DFT results

GGA-PBE predicts that a Lu2C(10-17) slab in R-3m, #166 has a WF of 3.01 eV.
r2SCAN+rVV10 gives the (0001) surface of Zr3Pb2C2 in R-3m a WF of 4.95 eV.
r²SCAN gives a CaPtAl4Si2(0001) slab in P-3m1, #164 a WF of 2.24 eV.
GGA-PBE predicts that the (110) surface of LuIn in P4/mmm has a WF of 3.57 eV.
r²SCAN gives a CoSn-type PtTl(0001) slab a WF of 3.79 eV.
r²SCAN predicts that the (041) surface of Th3Rh in Cmcm has a WF of 2.99 eV.
GGA-PBE predicts that a Lu2Os(110) slab in I4/mcm, #140 has a WF of 2.85 eV.
r²SCAN predicts that the (10-13) surface of Mo5N6 in P63/mcm has a WF of 4.06 eV.
GGA-PBE predicts that a PdPtBe2(110) slab in Fm-3m, #225 has a WF of 5.18 eV.
r2SCAN+rVV10 predicts that a BaAgBi(001) slab in P4/nmm, #129 has a WF of 2.23 eV.
GGA-PBE predicts that a V8Pt(11-20) slab in P-3m1, #164 has a WF of 4.66 eV.
r2SCAN+rVV10 predicts that a Ba2ThC6(112) slab in C2/m, #12 has a WF of 2.11 eV.
r²SCAN predicts that an YbRhGe(210) slab in Pnma, #62 has a WF of 3.55 eV.
r²SCAN gives a BaThRu4B4(110) slab in F222, #22 a WF of 3.73 eV.
r2SCAN+rVV10 gives a Ta7Mo2Tl(001) slab in P4/nmm, #129 a WF of 4.07 eV.
r²SCAN predicts that a D022 HfGa3(101) slab has a WF of 4.47 eV.
r2SCAN+rVV10 predicts that the (100) surface of LaMgNi4 in F-43m has a WF of 3.85 eV.
GGA-PBE predicts that a Cs3Cu4Se4(201) slab in C2/m, #12 has a WF of 3.52 eV.
r²SCAN gives a La2Ru2Ge(001) slab in Immm, #71 a WF of 2.13 eV.
r2SCAN+rVV10 predicts that a Li2PtAs(110) slab in F-43m, #216 has a WF of 3.68 eV.
r2SCAN+rVV10 gives a CsCl-type CaPd(110) slab a WF of 3.16 eV.
GGA-PBE predicts that a Th3Pa(111) slab in Pm-3m, #221 has a WF of 3.39 eV.
r²SCAN gives the (110) surface of Li2PtAl in F-43m a WF of 3.87 eV.
GGA-PBE gives the (111) surface of Ba2Pt in Cmcm a WF of 2.17 eV.